Within B1WC, orthorhombic B2NP [Pmn21, #31] (+1.8% shear deformation between [100] and [010]) is found to have a computed energy gap of 1.12 eV.

Ba4S3Se [Pm-3m] (on the lattice of Sr4S3Se) was studied in HSE, where its computed energy gap equals 2.55 eV.

Within B1WC, rhombohedral InAlO3 [R-3, #148] (cell parameters taken from GaAlO3) is found to have a computed energy gap of 5.23 eV.

Experiment gives unstrained LiInTe2 (chalcopyrite, I-42d) a band gap of 1.46 eV. Within B1WC, chalcopyrite lithium indium telluride [I-42d, #122] ((110) plane strained biaxially by +0.8%) is found to have a computed energy gap of 2.23 eV.

In the lab, Zr3Rh (phase not stated) shows a band gap of 0 eV (a metal, no gap). cubic Zr3Rh [Pm-3n, #223] was studied in HSE03+SOC, where its computed energy gap equals 0.00 eV.

rhombohedral GaAl4N5 [R3m, #160] (pressure: 2 GPa) was studied in mBJ, where its computed energy gap equals 4.29 eV.

As measured, GeO2 (P3121) has a band gap of 6.6 eV (hexagonal, quartz type). α-quartz GeO2 [P3121] was studied in M05, where its computed energy gap equals 6.53 eV.

Within HSE, tetragonal In4Sb3Se [I-42m, #121] is found to have a computed energy gap of 0.00 eV.

Within HSE, rhombohedral InAl3N4 [R3m, #160] ((0001) plane strained biaxially by +1.2%) is found to have a computed energy gap of 2.52 eV.

Within GGA-PBEsol, L12 NbIr3 (+1% axial strain in the [110] direction) is found to have a computed energy gap of 0.00 eV.

cubic Sr2AuAs [Fm-3m, #225] (cell parameters taken from Ca2AuAs) was studied in M06, where its computed energy gap equals 1.19 eV.

monoclinic LuScIn4S8 [C2/m, #12] ((010) plane strained biaxially by -2%) was studied in HISS, where its computed energy gap equals 0.00 eV.

Measurements on CuAl2 (CuAl2 type, I4/mcm) find a band gap of 0 eV (a metal, no gap). Within LDA, CuAl2 [P21/m] is found to have a computed energy gap of 0.00 eV.

Within PBE0, tetragonal GaAsS4 [I-4, #82] is found to have a computed energy gap of 3.64 eV.

triclinic arsenic monoxide (AsO) [P-1, #2] was studied in HSE06+D3(BJ), where its computed energy gap equals 0.00 eV.

triclinic Hf2Zr4Ga3O3 [P1, #1] was studied in GGA-PBEsol, where its computed energy gap equals 0.00 eV.

Within DD-r²SCANH, orthorhombic barium orthosilicate (Ba2SiO4) [Fddd, #70] is found to have a computed energy gap of 7.22 eV.

Within HSE, orthorhombic NdRh2Pt3 [Cmmm, #65] is found to have a computed energy gap of 0.00 eV.

Within HISS, PdPtSb2 [P-3m1] is found to have a computed energy gap of 0.00 eV.

Within HSE, Cu2CdTiS4 [I-42m] (-0.5% uniaxial strain along [100]) is found to have a computed energy gap of 1.75 eV.

Within LDA, cubic YMg3Pt4Sb4 [P-43m, #215] is found to have a computed energy gap of 0.00 eV.

tetragonal Mo3Al2 [P4/mbm, #127] was studied in HISS+SOC, where its computed energy gap equals 0.00 eV.

Within WC, orthorhombic Ga2AlAsSb2 [Imm2, #44] is found to have a computed energy gap of 0.50 eV.

Within HSE, Ta4Ni5Ir3 [C2/m] is found to have a computed energy gap of 0.00 eV.